Simulation summary

1. hydroxylated HfO2 (monoclinic) (-111), 2.3 terminal + 2.3 bridging OH/nm^2, reaction O-H* + V(NMe2)4 → O-V(NMe2)3* + HNMe2 (first ligand exchange), 1.31 nm² cell: ωB97M-V//r2SCAN+rVV10 (remark: r2SCAN+rVV10 missed its lab check on barriers; a lower path may exist; the path ends above the lowest product, and the step's own rise may be far lower) overall barrier (largest rise from any state to a later one, desorption included) 0.67 eV
2. α-cristobalite SiO2(101) slab with 4.9 single Si–OH groups per square nanometer of surface, reaction O-Pd(acac)* + N2H4 → O-Pd(NHNH2)* + Hacac (co-reactant's ligand exchange; following O-H* + Pd(acac)2 → O-Pd(acac)* + Hacac; the grafted Pd is bonded to one O and one OH of the surface), 1.63 nm² cell: HSE06-D3(BJ)//r2SCAN+rVV10 (remark: r2SCAN+rVV10 missed its lab check on barriers; a barrierless path may exist; its electronic state is in doubt; the path ends above the lowest product, and the step's own rise may be far lower) overall barrier (largest rise from any state to a later one, desorption included) 2.78 eV
3. outward diffusion of N at the stepped Rh(211) surface, the most weakly bound atom of an adsorbed layer of 5.6 N atoms/nm² (4 per cell), with the others left on the surface, from its most stable site up to 2.15 Å deep to that on the surface: r2SCAN+rVV10 on rescaled rev-vdW-DF2 geometries (remark: not checked against measurements; the slab may have a lower magnetic state) overall barrier (without zero-point energy) 0.27 eV